{"compound": "AgInSnSe4", "space_group": "Imma", "experiment": "AgInSnSe4 (tetragonal): band gap = 0.94 eV", "method": "HSE06", "calculated band-gap energy [eV]": 0.6}
{"compound": "tetragonal MgAu5Ga", "space_group": "P4/mmm, tetragonal", "method": "r2SCAN", "abs. cross section per particle volume (small sphere in water, 400–700 nm) [μm²/μm³]": 25, "abs. cross section per particle volume (small sphere in water, 700–1350 nm) [μm²/μm³]": 1.9}
{"compound": "cubic ZrRh2Zn", "space_group": "Fm-3m, cubic", "method": "r2SCAN", "unscreened free-electron (Drude) plasma energy [eV]": 3.13, "position of the lowest plasmon resonance [eV]": 14.17, "LSPR quality factor −ε′/ε″ (λ = 633 nm)": 0.31, "solar-weighted absorptance of an optically thick sample [%]": 43, "light transmittance τ_v of a 10 nm layer [%]": 38, "avg. Im ε_inter for λ from 800 to 2500 nm": 46}
{"compound": "tetragonal CaTiIr2Si", "space_group": "I-4m2, tetragonal", "method": "r2SCAN", "L*": 71, "CIELAB red-green coordinate a*": -2, "CIE b*": -7, "chroma (C*_ab)": 7}